Computed values

r2SCAN meta-GGA run on monoclinic YTiO3F [C2/m] finished: ε(0) = 15
DD-r²SCANH with spin-orbit coupling run on orthorhombic LaPSeS3 [Pnnm] finished: offset of the lowest direct gap above the band gap computed with DD-r²SCANH = 0.05 eV
HSE06 hybrid DFT run on tetragonal thallium(I) fluoride [I4_1/amd] finished: calculated Eg = 3.2 eV
HSE06 hybrid DFT run on tetragonal Cu3In3Te4I4 [P-4] finished: calculated Eg = 1.5 eV
r2SCAN meta-GGA run on orthorhombic PbLuCuSe3 [Cmcm] finished: V/N = 24 Å^3/atom
PET-OMAD, anharmonic (SCPH) (on a structure that the potential relaxed and DFT didn't) run on rhombohedral CsBiF4 [R-3m], temperature: 300 finished: minimum static SCPH frequency in the supercell at 300 K with a machine-learning interatomic potential = 10 cm-1, lowest cell-doubling ω_static (SCPH, 300 K, MLIP) = 14 cm-1, static frequency of the lowest-lying zone-centre optic mode, provided it is polar, at 300 K by SCPH with a machine-learning interatomic potential = 13 cm-1, anharmonicity measure σ^A at 300 K (SCPH, MLIP) = 0.43, vibrational free energy at 300 K from SCPH with a machine-learned potential = -32.6 meV atom⁻¹, lowest temperature of dynamical stability from SCPH with an MLIP = 0.0 K
r2SCAN meta-GGA run on trigonal NaBaLuF6 [P312] finished: V/N = 18 Å^3/atom
r2SCAN meta-GGA run on monoclinic Na5Bi2H [Cm] finished: net spin moment = 0.0 μB per atom
r²SCAN+rVV10 run on trigonal cesium tellurium bromide [P-3m1] finished: orientation-averaged dn/dp = 70.44 10⁻³ per GPa, maximum stress-optic coefficient = 47.1 per TPa, maximum acousto-optic figure of merit M2 for longitudinal waves = 165.58 10⁻¹⁵ s³/kg, max. Brillouin FOM (n⁷p²/ρv) = 1196.2 10⁻⁹ m² s/kg
r²SCAN+rVV10 run on tetragonal NaAlTe2 [I4/mcm] finished: net spin moment = 0.0 μB per atom
r²SCAN+D4 run on NOBrF6 [P1] finished: ρ = 2.79 g/cm3
r²SCAN+rVV10 run on orthorhombic Zn2(NH2)F3 [Pnma] finished: lowest optical phonon frequency at Γ = 13 cm-1, maximum phonon frequency ω_max at Γ (with NAC) = 3519 cm-1, average frequency of the IR-active modes = 107 cm-1
r2SCAN meta-GGA run on orthorhombic Tc2Rh [Cmcm] finished: ρ = 11.85 g/cm3, formation energy with respect to competing phases = 28 meV atom⁻¹, cohesive energy = 6.15 eV/atom, Fermi-level density of states = 0.78 per eV per atom
r2SCAN meta-GGA run on tetragonal Li2PbF4 [I-42m] finished: ρ = 5.13 g/cm3, cohesive energy = 4.03 eV/atom
r2SCAN meta-GGA run on ScNbB4 [P6/mmm] finished: electrical resistivity at 300 K = 8 micro-ohm cm
GGA-PBE run on Pt4Ag4Cd [I4/mmm] finished: ρ = 14.48 g/cm3, formation energy with respect to competing phases = 69 meV atom⁻¹, cohesive energy = 3.70 eV/atom, Fermi-level density of states = 0.44 per eV per atom